Simulation summary

Compound & Symmetry & System & Method & Result \\
\hline
NiCo2MnO6 & No. 146 & - & r2SCAN+U & crystal density 6.03 g/cm³; formation energy ΔEcp relative to the most competing phases 59 meV/atom \\
BaSi8 & No. 164 & - & r2SCAN & formation energy from the elements -0.08 eV/atom \\
ilmenite sodium antimonate & - & - & r2SCAN, averaged at 300 K & mean hole effective mass mh* 9.88 m_0 \\
LiFeAlSi & F-43m & no spin & r2SCAN & atomic volume 11.4 Å3/atom \\